First-principles data

Calculations on a two-dimensional crystal of Sc4C2F3 (P-3m1) (1-layer) with DFT-LDA yield a density of states within about 0.2 eV of the Fermi energy of 0.332 states/eV per atom. With hybrid DFT (HSE06), we obtain for the (100) surface of Cr5V (Cmmm) (slab thickness = 12.0 Å) a density of states within about 0.2 eV of the Fermi energy of 0.537 states/eV per atom. Calculations on the (100) surface of ThCr2Si2-type Ir2TbSi2 (slab thickness = 6.1 Å) with DFT (PBEsol) yield a density of states within about 0.2 eV of the Fermi energy of 1.833 states/eV per atom, a spin polarization ratio near the Fermi energy of -71.59 % and a maximum local spin moment of 5.883 Bohr magnetons. Calculations on the (100) surface of CrN (I4/m) (slab thickness = 11.2 Å) with DFT (PBEsol) yield a density of states within about 0.2 eV of the Fermi energy of 0.644 states/eV per atom, a spin polarization ratio near the Fermi energy of -2.43 % and a maximum local spin moment of 1.667 Bohr magnetons. Calculations on the (001) surface of SnRu6Hf5 (Immm) (slab thickness = 13.6 Å) with DFT (r2SCAN) yield a density of states within about 0.2 eV of the Fermi energy of 0.493 states/eV per atom. With HSEsol, we obtain for the (100) surface of Rh7V3 (C2/m) (slab thickness = 13.3 Å) a density of states within about 0.2 eV of the Fermi energy of 0.558 states/eV per atom. With TASK, we obtain for the (100) surface of CaIrB (C2/m) (3.5 Å film) (remark: doubtful) a density of states within about 0.2 eV of the Fermi energy of 0.387 states/eV per atom. With DFT-LDA, we obtain for Fe5As (Cmmm) a density of states within about 0.2 eV of the Fermi energy of 0.888 states/eV per atom, a spin polarization ratio near the Fermi energy of 10.74 % and a maximum local spin moment of 2.309 Bohr magnetons.